CaMn₂Bi₂ (#11) by r2SCAN => nearest neighbours (Mn–Bi) 2.77 Å, nearest neighbours (Ca–Bi) 3.23 Å